DFT results

Within PBEsol ΔSCF on r²SCAN+rVV10 geometries, a surface Hf atom (bonded to 5 O, and to F of the adsorbate; 0.9 Å below the adsorbate-free surface's top heavy atom; Hf-O 1.92 to 2.41 Å, Hf-adsorbate F 2.08 Å) beside reacted hexafluorobutadiene (split into C4F4 (on Hf and O) and 2 × F (on Hf)) on pristine monoclinic HfO2(001) (θ = 0.95 nm⁻²) (remark: its lab check passed, but had no case like this; the surface is metastable, as it has a lower form; its calibration, in a metal, may not carry over; other products may be lower; less sure for a transition metal in a compound) is found to have a core-level Hf 4f7/2 binding energy (from the vacuum level of the adsorbate-free surface, calibrated to one measured line) of 22.09 eV.